formula  symmetry  system  functional  remark  ²⁷Al Fermi contact coupling A_iso [MHz]  b(²⁷Al) = (A∥ − A_iso)/2 [MHz]
α-Al2O3  R-3c  Ga on Al's site next to Hf on Al's site, charge 0, spin 1/2, about C3 symmetry, nucleus: Al with 6 O at 1.80 to 2.00 Å, 3.79 Å from the atom with the most spin, mean of 3 alike  DD-PBE0 on HSE06 geometries  this charge is never the stable one; the isotropic part lacks core polarization  10.7  0.79
aluminum nitride  -  Li–vacancy complex (Li_Al–v_N), charge 0, spin 1/2, about Cs symmetry, nucleus: Al with 3 N at 1.84 to 1.85 Å, with the most spin, mean of 2 alike  HSE06  the isotropic part lacks core polarization  88.7  15.5